Simulation summary

Ag3SiTe4 [No. 121]
functional: HSE06
electronic DOS in a window of about ±0.2 eV centered on the Fermi energy: 0.556 states/eV per atom

Mn2STe [Pmc21]
functional: AM05
electronic DOS in a window of about ±0.2 eV centered on the Fermi energy: 0.546 states/eV per atom
spin polarisation of the electronic states near the Fermi level: -53.98 %
maximum spin magnetic moment on a single atom: 4.073 Bohr magnetons

Sn3Ga [Pm-3m], on the lattice of Cu3Ga
functional: HSE06
electronic DOS in a window of about ±0.2 eV centered on the Fermi energy: 0.316 states/eV per atom
c11: 680.6 GPa
c12: 740.4 GPa
c44: 192.6 GPa

Co3Ag3Mo2 [No. 38], uniaxially strained by +1.5% along [010]
functional: r2SCAN
electronic DOS in a window of about ±0.2 eV centered on the Fermi energy: 0.620 states/eV per atom
spin polarisation of the electronic states near the Fermi level: 25.82 %
maximum spin magnetic moment on a single atom: 1.597 Bohr magnetons

SnIn2FeO6 [No. 146]
functional: r2SCAN
remark: doubtful: the run may have ended in a false, metastable or unconverged electronic or spin state
electronic DOS in a window of about ±0.2 eV centered on the Fermi energy: 0.481 states/eV per atom
spin polarisation of the electronic states near the Fermi level: -94.80 %

TiSiGe [Amm2], +1.5% biaxial strain in the (010) plane, other dimensions held
functional: r2SCAN
electronic DOS in a window of about ±0.2 eV centered on the Fermi energy: 0.258 states/eV per atom
ΔE vs. the undeformed cell: 6.055 meV atom⁻¹
average in-plane stress (tensile positive): 4.175 GPa

Al5Cu4Rh [No. 12]
functional: SCAN+rVV10
electronic DOS in a window of about ±0.2 eV centered on the Fermi energy: 0.265 states/eV per atom

Sr2MgGa2As4 [C2/m]
functional: MS-PBEl
electronic DOS in a window of about ±0.2 eV centered on the Fermi energy: 0.106 states/eV per atom